Computed values

We ran r²SCAN on r²SCAN+rVV10 geometries on a surface Ti atom (bonded to 5 N and H, and to Si of the adsorbate; 0.1 Å below the adsorbate-free surface's top heavy atom) beside the adsorbed product of the step Si2H6 → SiH3* + SiH3* on bare TiN(100) (coverage 0.86 per nm²) (remark: the product may have lower forms) and found that its net Bader charge of the titanium atom in the ground state is 1.82 e and its final-state Bader charge of Ti, including the core-hole charge is 1.44 e.